Simulation summary

Y<sub>2</sub>MnPt<sub>9</sub> (space group I4/mmm, No. 139) by GGA-PBEsol (remark: not the ground state) => crystallographic density D<sub>x</sub> 17.12 g/cc, ⟨d<sub>NN</sub>⟩ 2.791 Å, lattice parameter along the a axis 5.676 Å, c-axis lattice parameter 23.94 Å, average Y-site bond length (12 nearest neighbors) 2.847 Å
PbSnZnSe<sub>3</sub> (space group I4mm, No. 107) by r²SCAN => crystallographic density D<sub>x</sub> 6.624 g/cc, ⟨d<sub>NN</sub>⟩ 2.594 Å, lattice parameter along the a axis 4.248 Å, c-axis lattice parameter 17.45 Å, average distance from the Se site to its first coordination shell 2.809 Å
Mo2VSnSe8 (space group P3m1) by rev-vdW-DF2 => crystallographic density D<sub>x</sub> 6.307 g/cc, ⟨d<sub>NN</sub>⟩ 2.583 Å, lattice parameter along the a axis 3.486 Å, c-axis lattice parameter 24.85 Å, average Mo-site bond length (6 nearest neighbors) 2.582 Å
BeAg2GeTe4 (space group Ama2) by r²SCAN => crystallographic density D<sub>x</sub> 5.777 g/cc, ⟨d<sub>NN</sub>⟩ 2.567 Å, lattice parameter along the a axis 8.786 Å, unit cell dimension b 8.865 Å, c-axis lattice parameter 11.92 Å, average Ge-site bond length (4 nearest neighbors) 2.641 Å
TaMo<sub>15</sub> (space group Pm-3m, No. 221), +0.5% biaxial strain in the (001) plane by r²SCAN => crystallographic density D<sub>x</sub> 10.60 g/cc, ⟨d<sub>NN</sub>⟩ 2.734 Å, shortest Ta–X distance (X in the first shell) 2.758 Å, longest center-to-vertex distance in the Ta coordination polyhedron 2.758 Å, ε<sub>⊥</sub> (normal to the (001) plane) -0.277 %
MnTeO3 (space group P21/c) by r²SCAN (remark: not the ground state) => crystallographic density D<sub>x</sub> 4.687 g/cc, ⟨d<sub>NN</sub>⟩ 1.911 Å, lattice parameter along the a axis 7.423 Å, unit cell dimension b 6.049 Å, c-axis lattice parameter 8.007 Å, ∠(a, c) of the conventional cell 114.7 degrees
IrRu<sub>4</sub>Ag (space group P3m1, No. 156) by r²SCAN => crystallographic density D<sub>x</sub> 13.71 g/cc, ⟨d<sub>NN</sub>⟩ 2.634 Å, lattice parameter along the a axis 2.717 Å, c-axis lattice parameter 13.34 Å, average Ru-site bond length (12 nearest neighbors) 2.689 Å
NbSn<sub>3</sub>SSe<sub>7</sub> (space group P3m1, No. 156) by r2SCAN+D3(BJ) => crystallographic density D<sub>x</sub> 5.777 g/cc, ⟨d<sub>NN</sub>⟩ 2.660 Å, lattice parameter along the a axis 3.728 Å, c-axis lattice parameter 24.69 Å, average Nb-site bond length (6 nearest neighbors) 2.646 Å
Au<sub>2</sub>Cu (space group Cmmm, No. 65) by r²SCAN => crystallographic density D<sub>x</sub> 16.16 g/cc, ⟨d<sub>NN</sub>⟩ 2.745 Å, lattice parameter along the a axis 4.034 Å, unit cell dimension b 12.01 Å, c-axis lattice parameter 3.883 Å
Cd<sub>6</sub>SSe<sub>3</sub>Te<sub>2</sub> (space group P3m1, No. 156) by r²SCAN => crystallographic density D<sub>x</sub> 6.830 g/cc, ⟨d<sub>NN</sub>⟩ 2.866 Å, lattice parameter along the a axis 4.081 Å, c-axis lattice parameter 20.20 Å, average distance from the Cd site to its first coordination shell 2.878 Å
Ti<sub>3</sub>Ni (space group I4/mmm, No. 139) by GGA-PBEsol => crystallographic density D<sub>x</sub> 5.748 g/cc, ⟨d<sub>NN</sub>⟩ 2.655 Å, lattice parameter along the a axis 3.755 Å, c-axis lattice parameter 16.58 Å, average Ti-site bond length (12 nearest neighbors) 2.749 Å
Y<sub>6</sub>NbSe<sub>12</sub> (space group R-3, No. 148) by r²SCAN => crystallographic density D<sub>x</sub> 5.132 g/cc, ⟨d<sub>NN</sub>⟩ 2.714 Å, lattice parameter along the a axis 12.27 Å, c-axis lattice parameter 11.71 Å, average distance from the Se site to its first coordination shell 2.823 Å
Cu<sub>5</sub>CoPd<sub>3</sub>Pt (space group Pmm2, No. 25) by GGA-PBEsol => crystallographic density D<sub>x</sub> 11.66 g/cc, ⟨d<sub>NN</sub>⟩ 2.559 Å, lattice parameter along the a axis 2.707 Å, unit cell dimension b 3.461 Å, c-axis lattice parameter 13.54 Å, average Cu-site bond length (12 nearest neighbors) 2.624 Å
MgCdHg2Se4 (space group R3m), R3m order with 10% unlike pairs by HSE => crystallographic density D<sub>x</sub> 6.203 g/cc, ⟨d<sub>NN</sub>⟩ 2.635 Å, lattice parameter along the a axis 4.329 Å, c-axis lattice parameter 84.49 Å
Zr5Se6Te4 (space group P-3m1) by r2SCAN+rVV10 => crystallographic density D<sub>x</sub> 5.758 g/cc, ⟨d<sub>NN</sub>⟩ 2.762 Å, lattice parameter along the a axis 3.858 Å, c-axis lattice parameter 32.22 Å, average Zr-site bond length (6 nearest neighbors) 2.777 Å
HgGaSbS (space group R3m) by r²SCAN => crystallographic density D<sub>x</sub> 6.383 g/cc, ⟨d<sub>NN</sub>⟩ 2.476 Å, lattice parameter along the a axis 4.286 Å, c-axis lattice parameter 20.80 Å, average S-site bond length (4 nearest neighbors) 2.588 Å
Ti3Ge (space group Pm-3n) by GGA-PBEsol => crystallographic density D<sub>x</sub> 5.800 g/cc, ⟨d<sub>NN</sub>⟩ 2.566 Å, lattice parameter along the a axis 4.984 Å, average Ti-site bond length (14 nearest neighbors) 2.896 Å
Ba4Zn2Al (space group R-3m) by r²SCAN => crystallographic density D<sub>x</sub> 4.256 g/cc, ⟨d<sub>NN</sub>⟩ 3.475 Å, lattice parameter along the a axis 5.804 Å, c-axis lattice parameter 28.37 Å, average distance from the Ba site to its first coordination shell 3.737 Å
Pb<sub>2</sub>CdO<sub>3</sub> (space group I4/mmm, No. 139) by r²SCAN => crystallographic density D<sub>x</sub> 9.239 g/cc, ⟨d<sub>NN</sub>⟩ 2.282 Å, lattice parameter along the a axis 3.559 Å, c-axis lattice parameter 16.31 Å, average Pb-site bond length (6 nearest neighbors) 2.670 Å
Hf<sub>2</sub>RuPdP<sub>2</sub> (space group I-42d, No. 122) by HSE => crystallographic density D<sub>x</sub> 9.983 g/cc, ⟨d<sub>NN</sub>⟩ 2.543 Å, lattice parameter along the a axis 5.947 Å, c-axis lattice parameter 11.79 Å, average P-site bond length (10 nearest neighbors) 2.806 Å
PbCdSSe (space group Cm, No. 8) by GGA-PBEsol => crystallographic density D<sub>x</sub> 7.498 g/cc, ⟨d<sub>NN</sub>⟩ 2.770 Å, lattice parameter along the a axis 13.41 Å, unit cell dimension b 4.081 Å, c-axis lattice parameter 7.088 Å, ∠(a, c) of the conventional cell 100.4 degrees
Rh<sub>2</sub>VAl (space group Fm-3m, No. 225) by GGA-PBEsol => crystallographic density D<sub>x</sub> 8.776 g/cc, ⟨d<sub>NN</sub>⟩ 2.593 Å, lattice parameter along the a axis 5.988 Å, average Rh-site bond length (8 nearest neighbors) 2.593 Å
LiMgAu<sub>8</sub>Zn<sub>2</sub>Ga<sub>4</sub> (space group I4/mmm, No. 139) by r²SCAN => crystallographic density D<sub>x</sub> 12.88 g/cc, ⟨d<sub>NN</sub>⟩ 2.755 Å, lattice parameter along the a axis 6.261 Å, c-axis lattice parameter 13.27 Å, average Au-site bond length (14 nearest neighbors) 2.949 Å
SrLa<sub>2</sub>Ag<sub>3</sub>Au<sub>3</sub> (space group P-62m, No. 189) by r²SCAN => crystallographic density D<sub>x</sub> 9.487 g/cc, ⟨d<sub>NN</sub>⟩ 2.929 Å, lattice parameter along the a axis 8.242 Å, c-axis lattice parameter 3.808 Å, average Au-site bond length (3 nearest neighbors) 2.748 Å
SrZrTi<sub>2</sub>O<sub>7</sub> (space group C2, No. 5) by HSE => crystallographic density D<sub>x</sub> 3.969 g/cc, ⟨d<sub>NN</sub>⟩ 1.887 Å, lattice parameter along the a axis 7.288 Å, unit cell dimension b 8.998 Å, c-axis lattice parameter 5.024 Å, ∠(a, c) of the conventional cell 100.9 degrees
YPtNi3Pd (space group Imma) by GGA-PBEsol => crystallographic density D<sub>x</sub> 10.57 g/cc, ⟨d<sub>NN</sub>⟩ 2.543 Å, lattice parameter along the a axis 8.053 Å, unit cell dimension b 8.899 Å, c-axis lattice parameter 4.966 Å, average Y-site bond length (18 nearest neighbors) 3.126 Å
AgAlSe2 (space group R3m) by r²SCAN => crystallographic density D<sub>x</sub> 4.850 g/cc, ⟨d<sub>NN</sub>⟩ 2.414 Å, lattice parameter along the a axis 4.087 Å, c-axis lattice parameter 20.79 Å, average Ag-site bond length (4 nearest neighbors) 2.597 Å; vs observed: AgAlSe2 (chalcopyrite, I-42d): density = 5.07 g/cm³ (X-ray)
RbTe<sub>3</sub> (space group C2/m, No. 12) by GGA-PBEsol => crystallographic density D<sub>x</sub> 4.387 g/cc, ⟨d<sub>NN</sub>⟩ 3.043 Å, lattice parameter along the a axis 17.86 Å, unit cell dimension b 5.784 Å, c-axis lattice parameter 6.970 Å, ∠(a, c) of the conventional cell 100.0 degrees
WCu<sub>4</sub> (space group R-3m, No. 166) by r²SCAN => crystallographic density D<sub>x</sub> 11.45 g/cc, ⟨d<sub>NN</sub>⟩ 2.546 Å, lattice parameter along the a axis 2.639 Å, c-axis lattice parameter 31.61 Å, average Cu-site bond length (12 nearest neighbors) 2.605 Å
IrCo<sub>2</sub>PdGa<sub>4</sub> (space group C2, No. 5) by r²SCAN => crystallographic density D<sub>x</sub> 10.93 g/cc, ⟨d<sub>NN</sub>⟩ 2.559 Å, lattice parameter along the a axis 7.300 Å, unit cell dimension b 12.63 Å, c-axis lattice parameter 7.296 Å, ∠(a, c) of the conventional cell 109.6 degrees
Cs<sub>4</sub>Ag<sub>2</sub>AsBi (space group Amm2, No. 38) by HSE => crystallographic density D<sub>x</sub> 5.141 g/cc, ⟨d<sub>NN</sub>⟩ 3.203 Å, lattice parameter along the a axis 6.862 Å, unit cell dimension b 11.55 Å, c-axis lattice parameter 8.402 Å, average Bi-site bond length (2 nearest neighbors) 2.794 Å
P (space group Im-3m) by r2SCAN+D3(BJ) => crystallographic density D<sub>x</sub> 3.694 g/cc, ⟨d<sub>NN</sub>⟩ 2.625 Å, lattice parameter along the a axis 3.031 Å, minimum P–neighbor distance d<sub>min</sub> 2.625 Å; vs observed: P (yellow (white) phosphorus, I-43m): density = 1.82 g/cm³ (293 K)